- Co2Ir3Al4 (Pmmm), spins up-up-down: AM05 (remark: doubtful) energy relative to the parallel start 39.67 meV per Co atom
- HfK$_2$O$_6$Ru (No. 225): r²SCAN-L density of states within about 0.2 eV of the Fermi level 0.404 states/eV per atom, spin polarisation near the Fermi level 66.60 %, largest spin moment on one atom 1.171 μB
- AlGaN$_4$Sb$_2$ (No. 82): HSE06 calculated band gap 0.00 eV
- Ag$_8$In$_2$Sb (No. 12): vdW-DF-C09 (remark: doubtful: it includes the strain energy of another functional's geometry) formation energy 0.10 eV per atom
- GeILaZn (No. 166), biaxial ε$_∥$ = +3.6%, (0001) plane: rev-vdW-DF2 energy relative to the unstrained cell 19.34 meV/atom, mean in-plane stress, positive in tension 2.979 GPa
- AlAu$_2$Y (No. 225): PET-OMAD-S (machine-learned potential) formation energy -0.72 eV per atom
- Ge$_2$O$_6$PbSr (No. 225): r2SCAN lattice constant a 7.656 Å, density 7.936 g/cm³, mean distance to the nearest neighbour 2.072 Å
- FOP (No. 4): AFQMC cohesive energy 4.363 eV/atom